When double perovskite LiBa2ReO6 is calculated with r2SCAN, the formation energy is -2.60 eV atom⁻¹. We ran r2SCAN+D3 on RbCH4(HF2) (Imm2) and found that its formation energy is -1.19 eV atom⁻¹. We ran r2SCAN on Ba1 Co2 O8 P2 (R-3) and found that its formation energy is -2.34 eV atom⁻¹. When Cr1 O3 Si1 (Pmma) is calculated with r2SCAN+U, the formation energy is -2.58 eV atom⁻¹. When RbBa2IO6 (Fm-3m) is calculated with r2SCAN, the formation energy is -1.84 eV atom⁻¹. We ran HSE06 on LiOH (lithium hydroxide) (P4/nmm) and found that its formation energy is -1.61 eV atom⁻¹. Experimentally, it has a formation enthalpy of -487.23 kJ/mol (298 K). When Co1 Mg3 O4 (Pm-3m) is calculated with r2SCAN+U, the formation energy is -2.60 eV atom⁻¹. We ran PBE on C2 Co1 U1 (P4/nmm) and found that its formation energy is -0.16 eV atom⁻¹. When AlGeSiAs3 (R3m) (no spin) is calculated with r2SCAN, the formation energy is -0.15 eV atom⁻¹. When Co1 Mg4 Ni3 Si4 (P-42m) is calculated with r2SCAN, the formation energy is -0.37 eV atom⁻¹. We ran r2SCAN on La6Pt3Cd2As7 (R3m) and found that its formation energy is -1.37 eV atom⁻¹. We ran r2SCAN+U on hexagonal Li2O2 (P63/mmc) and found that its formation energy is -1.60 eV atom⁻¹. Experiment gives Li2O2 (P63/mmc) a formation enthalpy of -636 kJ/mol (hexagonal).